First-principles data

| crystal | system | theory | remark | work function [eV] |
|---|---|---|---|---|
| HfSnS2Se2 | free-standing 2D crystal, +1.5% equibiaxial in-plane strain | DFT (r2SCAN) | - | 6.25 |
| SnTeSe | free-standing 2D crystal, lattice parameters set to WTeSe values | hybrid DFT (HSE06) | doubtful: this k-mesh is coarse for a metal | 4.60 |
| SnTe5 | free-standing 2D crystal | DFT (r2SCAN) | - | 5.05 |
| Nb3Se4S2 | sheet | DFT-PBE | - | 4.99 |
| TaWS2Se2 | free-standing 2D crystal, uniaxial strain of -1.6% in the sheet plane, transverse to the shortest primitive vector | PBE+SOC | doubtful | 5.49 |
| VGe2As | free-standing 2D crystal, +0.5% equibiaxial in-plane strain | DFT-PBE | doubtful | 4.41 |
| TiSnSe4 | free-standing 2D crystal | rSCAN | - | 5.90 |
| Na2AlGaSe2Te2 | sheet | HSE06+D3(BJ) | - | 3.66 |
| WReSe4 | sheet | optB88-vdW | - | 4.43 |
| Ti2Sn2S7Se | free-standing 2D crystal, uniaxial strain of +1.6% parallel to the shortest primitive vector | DFT-PBEsol | - | 6.10 |
| TaMoS4 | free-standing 2D crystal, -1.6% equibiaxial in-plane strain | optB86b-vdW | - | 6.07 |
| CoTiO2Br2 | sheet | DFT (LDA) | doubtful | 5.48 |
| LiSbSe2 | sheet, -1% biaxial strain in its plane | HSE06+D3(BJ) | doubtful: the step to a band edge, which was taken from another method's bands, may not hold here | 4.47 |
| TiWS2Se2 | sheet | DFT-PBEsol | doubtful | 5.87 |
| NbWS4 | free-standing 2D crystal | DFT-PBE | - | 5.92 |
| Mo2ZrSe6 | free-standing 2D crystal | DFT (r2SCAN) | doubtful | 5.22 |
| MoSnS4 | free-standing 2D crystal | DFT (r2SCAN) | - | 5.94 |
| VFeCl6 | free-standing 2D crystal | optB86b-vdW | - | 6.33 |
| Ge2MoCrTe6 | free-standing 2D crystal | DFT-PBEsol | - | 4.92 |
| Mo2ReS3Se3 | free-standing 2D crystal | WC | doubtful | 4.06 |
| ZrSnSe4 | sheet | DFT-PBEsol | - | 5.83 |
| WReS4 | free-standing 2D crystal, +0.5% equibiaxial in-plane strain | DFT (LDA) | - | 4.54 |
| NbSeTe | free-standing 2D crystal, +1% equibiaxial in-plane strain | DFT (r2SCAN) | - | 5.34 |
| NbSnS4 | free-standing 2D crystal, uniaxial strain of +1.5% in the sheet plane, transverse to the shortest primitive vector | DFT (LDA) | - | 5.90 |
| MoReS4 | sheet, +0.8% biaxial strain in its plane | DFT-PBEsol | - | 4.38 |
| GeBi2S4 | free-standing 2D crystal, lattice parameters set to GeBi2Se4 values | DFT-PBEsol | doubtful | 6.17 |
| NbSSe | free-standing 2D crystal | DFT-PBEsol | doubtful | 5.68 |
| NiSnO2Cl2 | free-standing 2D crystal | DFT (LDA) | doubtful | 4.69 |
| TiMo2Se6 | free-standing 2D crystal | DFT-PBEsol | - | 5.17 |
| VSe2 | free-standing 2D crystal, uniaxial strain of -3% parallel to the shortest primitive vector | DFT-PBE | - | 4.95 |
| V4SSeTe6 | free-standing 2D crystal | PBE+D3(BJ) | doubtful | 4.89 |
| CoBr2 | free-standing 2D crystal, +1.5% equibiaxial in-plane strain | DFT-PBEsol | - | 5.84 |